[DFT-r2SCAN] tetragonal LiZr4N5 (space group I4/m): ΔE_f = -1.82 eV/atom
[r2SCANh] triclinic Sr4Mg4HgCo3(PO4)8 (space group P1): ΔE_f = -2.65 eV/atom